Calculated properties

L12 TiRh3 ((110) top surface, current in that plane and perpendicular to [001], single crystal with fully diffuse surfaces) was studied in r2SCAN + a Boltzmann size-effect model (remark: not checked against measurements; its bulk resistivity comes from a calculation that missed its lab check), where its electrical resistivity as a 5 nm thin film at 295 K equals 19.0 μΩ-cm, its electrical resistivity as a 10 nm thin film at 295 K equals 15.6 μΩ-cm and its electrical resistivity as a 20 nm thin film at 295 K equals 13.7 μΩ-cm.

Within r2SCAN + a Boltzmann size-effect model, epsilon-Au3In ((001) top surface, current in that plane and perpendicular to [100], single crystal with fully diffuse surfaces, with the a axis shorter than b) (remark: not checked against measurements; its bulk resistivity comes from a calculation that missed its lab check) is found to have an electrical resistivity as a 5 nm thin film at 295 K of 19.2 μΩ-cm, an electrical resistivity as a 10 nm thin film at 295 K of 15.9 μΩ-cm and an electrical resistivity as a 20 nm thin film at 295 K of 13.9 μΩ-cm.

hexagonal close-packed ruthenium ((10-11) top surface, current in that plane and perpendicular to [-12-10], single crystal with fully diffuse surfaces) was studied in r2SCAN + a Boltzmann size-effect model, where its electrical resistivity as a 5 nm thin film at 295 K equals 10.9 μΩ-cm, its electrical resistivity as a 10 nm thin film at 295 K equals 8.35 μΩ-cm and its electrical resistivity as a 20 nm thin film at 295 K equals 7.03 μΩ-cm.

Within r2SCAN + a Boltzmann size-effect model, Li2RhGa (F-43m, no. 216) ((111) top surface, current along [10-1], single crystal with fully diffuse surfaces) (remark: not checked against measurements; its bulk resistivity comes from a calculation that missed its lab check) is found to have an electrical resistivity as a 5 nm thin film at 295 K of 16.1 μΩ-cm, an electrical resistivity as a 10 nm thin film at 295 K of 12.2 μΩ-cm and an electrical resistivity as a 20 nm thin film at 295 K of 10.1 μΩ-cm.

Within r2SCAN + a Boltzmann size-effect model, Ti2PbC MAX phase ((0001) top surface, current in that plane and perpendicular to [11-20], single crystal with fully diffuse surfaces) (remark: not checked against measurements; its bulk resistivity comes from a calculation that missed its lab check) is found to have an electrical resistivity as a 5 nm thin film at 295 K of 18.7 μΩ-cm, an electrical resistivity as a 10 nm thin film at 295 K of 16.6 μΩ-cm and an electrical resistivity as a 20 nm thin film at 295 K of 15.6 μΩ-cm.

β-molybdenum monoboride (Cmcm, no. 63) ((100) top surface, current along [001], single crystal with fully diffuse surfaces) was studied in r2SCAN + a Boltzmann size-effect model (remark: not checked against measurements; its bulk resistivity comes from a calculation that missed its lab check), where its electrical resistivity as a 5 nm thin film at 295 K equals 15.9 μΩ-cm, its electrical resistivity as a 10 nm thin film at 295 K equals 13.0 μΩ-cm and its electrical resistivity as a 20 nm thin film at 295 K equals 11.5 μΩ-cm.

LaOs2Si2 (I4/mmm, no. 139) (averaged over orientations, single crystal with fully diffuse surfaces) was studied in PBEsol + a Boltzmann size-effect model (remark: not checked against measurements; its bulk resistivity comes from a calculation that missed its lab check), where its electrical resistivity as a 5 nm thin film at 295 K equals 35.6 μΩ-cm, its electrical resistivity as a 10 nm thin film at 295 K equals 27.5 μΩ-cm, its electrical resistivity as a 20 nm thin film at 295 K equals 23.3 μΩ-cm and its electrical resistivity as a 50 nm thin film at 295 K equals 20.9 μΩ-cm.

Within r2SCAN + a Boltzmann size-effect model, ordered Mg0.5Cd0.5Ag (Fm-3m, no. 225) ((111) top surface, current along [10-1], single crystal with fully diffuse surfaces) (remark: not checked against measurements; its bulk resistivity comes from a calculation that missed its lab check) is found to have an electrical resistivity as a 5 nm thin film at 295 K of 14.3 μΩ-cm, an electrical resistivity as a 10 nm thin film at 295 K of 9.54 μΩ-cm and an electrical resistivity as a 20 nm thin film at 295 K of 6.91 μΩ-cm.

LuNi4B (P6/mmm, no. 191) ((11-20) top surface, current along [0001], single crystal with fully diffuse surfaces) was studied in r2SCAN + a Boltzmann size-effect model (remark: not checked against measurements; its bulk resistivity comes from a calculation that missed its lab check), where its electrical resistivity as a 5 nm thin film at 295 K equals 14.3 μΩ-cm, its electrical resistivity as a 10 nm thin film at 295 K equals 12.1 μΩ-cm and its electrical resistivity as a 20 nm thin film at 295 K equals 11.0 μΩ-cm.

Ru2B3 (P63/mmc, no. 194) (averaged over orientations, single crystal with fully diffuse surfaces) was studied in PBEsol + a Boltzmann size-effect model (remark: not checked against measurements; its bulk resistivity comes from a calculation that missed its lab check), where its electrical resistivity as a 5 nm thin film at 295 K equals 20.7 μΩ-cm, its electrical resistivity as a 10 nm thin film at 295 K equals 13.5 μΩ-cm, its electrical resistivity as a 20 nm thin film at 295 K equals 9.57 μΩ-cm and its electrical resistivity as a 50 nm thin film at 295 K equals 7.07 μΩ-cm.

copper disulfide (Pnnm, no. 58) ((011) top surface, current in that plane and perpendicular to [100], single crystal with fully diffuse surfaces) was studied in r2SCAN + a Boltzmann size-effect model (remark: not checked against measurements; its bulk resistivity comes from a calculation that missed its lab check), where its electrical resistivity as a 5 nm thin film at 295 K equals 40.6 μΩ-cm, its electrical resistivity as a 10 nm thin film at 295 K equals 33.1 μΩ-cm and its electrical resistivity as a 20 nm thin film at 295 K equals 29.1 μΩ-cm.

Within r2SCAN + a Boltzmann size-effect model, OsAl (Pm-3m, no. 221) ((111) top surface, current along [10-1], single crystal with fully diffuse surfaces) (remark: not checked against measurements; its bulk resistivity comes from a calculation that missed its lab check) is found to have an electrical resistivity as a 5 nm thin film at 295 K of 12.8 μΩ-cm, an electrical resistivity as a 10 nm thin film at 295 K of 9.71 μΩ-cm and an electrical resistivity as a 20 nm thin film at 295 K of 8.01 μΩ-cm.

ditantalum nitride (P-3m1, no. 164) ((10-11) top surface, current along [-12-10], single crystal with fully diffuse surfaces) was studied in r2SCAN + a Boltzmann size-effect model (remark: not checked against measurements; its bulk resistivity comes from a calculation that missed its lab check), where its electrical resistivity as a 5 nm thin film at 295 K equals 35.5 μΩ-cm, its electrical resistivity as a 10 nm thin film at 295 K equals 28.6 μΩ-cm and its electrical resistivity as a 20 nm thin film at 295 K equals 25.2 μΩ-cm.

Within r2SCAN + a Boltzmann size-effect model, MoIr3 (P63/mmc, no. 194) ((11-20) top surface, current along [0001], single crystal with fully diffuse surfaces) (remark: not checked against measurements; its bulk resistivity comes from a calculation that missed its lab check) is found to have an electrical resistivity as a 5 nm thin film at 295 K of 20.3 μΩ-cm, an electrical resistivity as a 10 nm thin film at 295 K of 17.4 μΩ-cm and an electrical resistivity as a 20 nm thin film at 295 K of 15.9 μΩ-cm.

Within r2SCAN + a Boltzmann size-effect model, B2 RhBe ((001) top surface, current in that plane and perpendicular to [100], single crystal with fully diffuse surfaces) (remark: not checked against measurements; its bulk resistivity comes from a calculation that missed its lab check) is found to have an electrical resistivity as a 5 nm thin film at 295 K of 11.0 μΩ-cm, an electrical resistivity as a 10 nm thin film at 295 K of 8.51 μΩ-cm and an electrical resistivity as a 20 nm thin film at 295 K of 7.19 μΩ-cm.

FeB-type hafnium monosilicide ((011) top surface, current along [01-1], single crystal with fully diffuse surfaces) was studied in r2SCAN + a Boltzmann size-effect model (remark: not checked against measurements; its bulk resistivity comes from a calculation that missed its lab check), where its electrical resistivity as a 5 nm thin film at 295 K equals 49.2 μΩ-cm, its electrical resistivity as a 10 nm thin film at 295 K equals 34.4 μΩ-cm and its electrical resistivity as a 20 nm thin film at 295 K equals 26.1 μΩ-cm.

Within r2SCAN + a Boltzmann size-effect model, CaCu5 (P6/mmm, no. 191) ((10-10) top surface, current in that plane and perpendicular to [0001], single crystal with fully diffuse surfaces) (remark: not checked against measurements; its bulk resistivity comes from a calculation that missed its lab check) is found to have an electrical resistivity as a 5 nm thin film at 295 K of 14.7 μΩ-cm, an electrical resistivity as a 10 nm thin film at 295 K of 11.4 μΩ-cm and an electrical resistivity as a 20 nm thin film at 295 K of 9.49 μΩ-cm.

half-Heusler MgNiBi (F-43m, no. 216) (averaged over orientations, single crystal with fully diffuse surfaces) was studied in RPBE + a Boltzmann size-effect model (remark: not checked against measurements; its bulk resistivity comes from a calculation that missed its lab check), where its electrical resistivity as a 5 nm thin film at 295 K equals 23.1 μΩ-cm, its electrical resistivity as a 10 nm thin film at 295 K equals 17.4 μΩ-cm, its electrical resistivity as a 20 nm thin film at 295 K equals 14.3 μΩ-cm and its electrical resistivity as a 50 nm thin film at 295 K equals 12.5 μΩ-cm.

TaPd2 (Immm, no. 71) ((011) top surface, current along [100], single crystal with fully diffuse surfaces) was studied in r2SCAN + a Boltzmann size-effect model (remark: not checked against measurements; its bulk resistivity comes from a calculation that missed its lab check), where its electrical resistivity as a 5 nm thin film at 295 K equals 22.5 μΩ-cm, its electrical resistivity as a 10 nm thin film at 295 K equals 17.6 μΩ-cm and its electrical resistivity as a 20 nm thin film at 295 K equals 15.1 μΩ-cm.

HfNi2Si2 (I4/mmm, no. 139) ((110) top surface, current in that plane and perpendicular to [1-10], single crystal with fully diffuse surfaces) was studied in r2SCAN + a Boltzmann size-effect model (remark: not checked against measurements; its bulk resistivity comes from a calculation that missed its lab check), where its electrical resistivity as a 5 nm thin film at 295 K equals 15.3 μΩ-cm, its electrical resistivity as a 10 nm thin film at 295 K equals 11.8 μΩ-cm and its electrical resistivity as a 20 nm thin film at 295 K equals 9.93 μΩ-cm.

Within r2SCAN with spin–orbit coupling + a Boltzmann size-effect model, niobium tin carbide MAX phase (averaged over orientations, single crystal with fully diffuse surfaces) (remark: not checked against measurements; its bulk resistivity comes from a calculation that missed its lab check) is found to have an electrical resistivity as a 5 nm thin film at 295 K of 33.3 μΩ-cm, an electrical resistivity as a 10 nm thin film at 295 K of 26.8 μΩ-cm, an electrical resistivity as a 20 nm thin film at 295 K of 23.4 μΩ-cm and an electrical resistivity as a 50 nm thin film at 295 K of 21.5 μΩ-cm.

Al2CuMg (Cmcm, no. 63) ((101) top surface, current along [10-1], single crystal with fully diffuse surfaces) was studied in r2SCAN + a Boltzmann size-effect model (remark: not checked against measurements; its bulk resistivity comes from a calculation that missed its lab check), where its electrical resistivity as a 5 nm thin film at 295 K equals 19.1 μΩ-cm, its electrical resistivity as a 10 nm thin film at 295 K equals 12.4 μΩ-cm and its electrical resistivity as a 20 nm thin film at 295 K equals 8.76 μΩ-cm.

Within r2SCAN with spin–orbit coupling + a Boltzmann size-effect model, 4H-Ag (P63/mmc) (averaged over orientations, single crystal with fully diffuse surfaces) is found to have an electrical resistivity as a 5 nm thin film at 295 K of 8.85 μΩ-cm, an electrical resistivity as a 10 nm thin film at 295 K of 5.72 μΩ-cm, an electrical resistivity as a 20 nm thin film at 295 K of 3.95 μΩ-cm and an electrical resistivity as a 50 nm thin film at 295 K of 2.76 μΩ-cm.

tetragonal pentamolybdenum trisilicide ((110) top surface, current along [001], single crystal with fully diffuse surfaces) was studied in r2SCAN + a Boltzmann size-effect model (remark: not checked against measurements; its bulk resistivity comes from a calculation that missed its lab check), where its electrical resistivity as a 5 nm thin film at 295 K equals 64.7 μΩ-cm, its electrical resistivity as a 10 nm thin film at 295 K equals 56.1 μΩ-cm and its electrical resistivity as a 20 nm thin film at 295 K equals 51.9 μΩ-cm.

NbAu2 (P6/mmm) ((10-11) top surface, current along [-12-10], single crystal with fully diffuse surfaces) was studied in PBEsol + a Boltzmann size-effect model (remark: not checked against measurements; its bulk resistivity comes from a calculation that missed its lab check; the phonons aren't converged; the lattice has imaginary phonons at 295 K in one or more functionals), where its electrical resistivity as a 5 nm thin film at 295 K equals 50.3 μΩ-cm, its electrical resistivity as a 10 nm thin film at 295 K equals 37.8 μΩ-cm and its electrical resistivity as a 20 nm thin film at 295 K equals 30.9 μΩ-cm.

Within r2SCAN + a Boltzmann size-effect model, vanadium aluminum carbide MAX phase (P63/mmc, no. 194) ((11-20) top surface, current along [1-100], single crystal with fully diffuse surfaces) (remark: not checked against measurements; its bulk resistivity comes from a calculation that missed its lab check) is found to have an electrical resistivity as a 5 nm thin film at 295 K of 24.0 μΩ-cm, an electrical resistivity as a 10 nm thin film at 295 K of 19.1 μΩ-cm and an electrical resistivity as a 20 nm thin film at 295 K of 16.4 μΩ-cm.

B20 PtAl (P213, no. 198) (averaged over orientations, single crystal with fully diffuse surfaces) was studied in r2SCAN with spin–orbit coupling + a Boltzmann size-effect model (remark: not checked against measurements; its bulk resistivity comes from a calculation that missed its lab check; leaves out conduction by topological surface states), where its electrical resistivity as a 5 nm thin film at 295 K equals 66.6 μΩ-cm, its electrical resistivity as a 10 nm thin film at 295 K equals 48.9 μΩ-cm, its electrical resistivity as a 20 nm thin film at 295 K equals 39.0 μΩ-cm and its electrical resistivity as a 50 nm thin film at 295 K equals 32.8 μΩ-cm.

Within r2SCAN + a Boltzmann size-effect model, aluminum diboride (P6/mmm, no. 191) ((10-10) top surface, current in that plane and perpendicular to [-12-10], single crystal with fully diffuse surfaces) (remark: not checked against measurements; its bulk resistivity comes from a calculation that missed its lab check) is found to have an electrical resistivity as a 5 nm thin film at 295 K of 10.7 μΩ-cm, an electrical resistivity as a 10 nm thin film at 295 K of 7.41 μΩ-cm and an electrical resistivity as a 20 nm thin film at 295 K of 5.46 μΩ-cm.

PtIn2 (Fm-3m) ((110) top surface, current along [1-10], single crystal with fully diffuse surfaces) was studied in r2SCAN + a Boltzmann size-effect model (remark: not checked against measurements; its bulk resistivity comes from a calculation that missed its lab check), where its electrical resistivity as a 5 nm thin film at 295 K equals 11.2 μΩ-cm, its electrical resistivity as a 10 nm thin film at 295 K equals 8.75 μΩ-cm and its electrical resistivity as a 20 nm thin film at 295 K equals 7.26 μΩ-cm.

hexagonal niobium disilicide ((10-11) top surface, current in that plane and perpendicular to [-12-10], single crystal with fully diffuse surfaces) was studied in r2SCAN + a Boltzmann size-effect model (remark: not checked against measurements; its bulk resistivity comes from a calculation that missed its lab check), where its electrical resistivity as a 5 nm thin film at 295 K equals 57.7 μΩ-cm, its electrical resistivity as a 10 nm thin film at 295 K equals 42.3 μΩ-cm and its electrical resistivity as a 20 nm thin film at 295 K equals 34.1 μΩ-cm.

rock salt titanium nitride (Fm-3m, no. 225) (averaged over orientations, single crystal with fully diffuse surfaces) was studied in PBEsol + a Boltzmann size-effect model (remark: not checked against measurements; its bulk resistivity comes from a calculation that missed its lab check), where its electrical resistivity as a 5 nm thin film at 295 K equals 19.6 μΩ-cm, its electrical resistivity as a 10 nm thin film at 295 K equals 16.5 μΩ-cm, its electrical resistivity as a 20 nm thin film at 295 K equals 15.0 μΩ-cm and its electrical resistivity as a 50 nm thin film at 295 K equals 14.2 μΩ-cm.

η2-CuAl (C2/m, no. 12) ((100) top surface, current in that plane and perpendicular to [010], single crystal with fully diffuse surfaces) was studied in r2SCAN + a Boltzmann size-effect model (remark: not checked against measurements; its bulk resistivity comes from a calculation that missed its lab check), where its electrical resistivity as a 5 nm thin film at 295 K equals 16.4 μΩ-cm, its electrical resistivity as a 10 nm thin film at 295 K equals 10.6 μΩ-cm and its electrical resistivity as a 20 nm thin film at 295 K equals 7.44 μΩ-cm.